DFT results

Zr in a dilute Al–Zr alloy at 520 °C and +0.5 GPa; GGA-PBEsol (remark: positive pressure is hydrostatic tension); exchange activation energy 1.04 eV; attempt frequency 5.48 THz
LaNbN₂ (R-3m); r²SCAN; net magnetization 0.0 μ_B/atom
In₃Te₂Se₂ (R-3m); optB86b-vdW; enthalpy of formation -0.4 eV per atom
LuPtP (P-6m2); r²SCAN; volume per atom 18 Å³ per atom